DFT results

monoclinic Pb5Se7 [No. 12] / PET-OMat-S (machine-learned potential) (remark: without LO-TO splitting) / top optical phonon 145 cm⁻¹
tetragonal PdIr3Sc2Si4 [No. 115] / PBEsol / density 9.367 g/cm³ / mean distance to the nearest neighbour 2.480 Å / lattice constant a 3.969 Å / lattice constant c 9.965 Å / mean distance from the Sc site to its 16 nearest neighbours 3.109 Å
tetragonal Pt5LuAs [No. 123] / WC / density of states within about 0.2 eV of the Fermi level 0.260 states/eV per atom
tetragonal Al3NiPt2 [No. 123] / LDA / density of states within about 0.2 eV of the Fermi level 0.347 states/eV per atom
monoclinic GeSc2S4 [No. 12] / PET-MAD-S 1.6 (machine-learned potential) / energy of formation -1.6 eV per atom
monoclinic CoIrCaSi2 [No. 5] / optPBE-vdW (remark: doubtful: it includes the strain energy of another functional's geometry) / energy of formation -0.7 eV per atom
Ba6MgPbO2 [Fm-3m], +2% biaxial strain in the (001) plane, other dimensions held / r²SCAN+rVV10 / density of states within about 0.2 eV of the Fermi level 0.883 states/eV per atom / energy relative to the unstrained cell 6.185 meV/atom / mean in-plane stress, positive in tension 1.396 GPa
trigonal La2Cs2SSe3 [No. 156] / HSE06 / mean electron mass 0.56 electron masses
tetragonal AgAu5Sb [No. 123] / rSCAN / calculated band gap 0.0 eV
Hf3PtS4Te4 [P2/m], +3% biaxial strain in the (100) plane, other dimensions held / r²SCAN+D3(BJ) / density of states within about 0.4 eV of the Fermi level 0.227 states/eV per atom / energy relative to the unstrained cell 16.41 meV/atom / mean in-plane stress, positive in tension 3.175 GPa
hexagonal TaKO2 [No. 194] / MACE-MPA-0 (machine-learned potential) / volume 13 Å³ per atom
La4Ni8AgHgSb6 [I-42m] / WC (remark: doubtful: it includes the strain energy of another functional's geometry) / energy of formation -0.6 eV per atom
cubic TlSrO3 [No. 221] / PBEsol / bulk modulus 113 GPa
In3AlSb4 [P2/m], +1.2% shear strain between [100] and [010] / PET-MAD-S 1.6 (machine-learned potential) / energy relative to the unstrained cell 0.295 meV/atom / shear stress 0.306 GPa
tetragonal Mg4Na2Cs2Sb3As [No. 107] / HISS / elastic constant C13 10.15 GPa / elastic constant C33 21.13 GPa / elastic constant C44 3.95 GPa / Poisson's ratio (Hill average) 0.281 / longitudinal speed of sound in a polycrystal 2.964 km/s / transverse speed of sound in a polycrystal 1.637 km/s
rhombohedral ZnNi2RuSc4 [No. 166] / PBEsol (remark: doubtful: the k-mesh, or the interpolation on it, may be too coarse) / density of states within about 0.2 eV of the Fermi level 0.599 states/eV per atom
rhombohedral Zn2AgBa [No. 166] / PET-OMat-S (machine-learned potential) / shear modulus (Hill average) 11.61 GPa / Young's modulus (Hill average) 31.50 GPa / elastic constant C11 75.48 GPa / elastic constant C12 41.72 GPa / elastic constant C13 11.87 GPa / elastic constant C33 59.02 GPa
tetragonal Cu2Gd2S5 [No. 84] / r2SCAN (remark: without LO-TO splitting) / top optical phonon 332 cm⁻¹
orthorhombic ScCuMg2S4 [No. 25] / HSE06 / volume 22 Å³ per atom
Pd3In [Fm-3m] / PBEsol / density of states within about 0.2 eV of the Fermi level 0.400 states/eV per atom / mean Fermi velocity 6.685 10⁵ m/s
YAgSSe [P21], at 6 GPa / r2SCAN / mean electron mass 0.54 electron masses
triclinic Nb2TiHfSe2Te6 [No. 1] / HSE06+D3(BJ) / density of states within about 0.4 eV of the Fermi level 0.453 states/eV per atom
monoclinic NiSe2 [No. 12], ε_biax = +3.6% in the (001) plane, all other strains zero / HSE12 / density of states within about 0.2 eV of the Fermi level 0.380 states/eV per atom
tetragonal Sn2LaCsO6 [No. 123], uniaxial strain ∥ [001]: -1.5%, transverse dimensions constant / r2SCAN / mean electron mass 0.22 electron masses